Simulation summary

## Ti2In (I4/mmm), Pb substituting for In, 1 in 9
GGA-PBEsol results
density of states within about 0.4 eV of the Fermi level: 1.011 states/eV per atom